{"compound": "RuMnCrAs", "space_group": "F-43m", "method": "BEEF-vdW", "remark": "doubtful: it includes the strain energy of another functional's geometry", "ΔHf [eV/atom]": 0.2}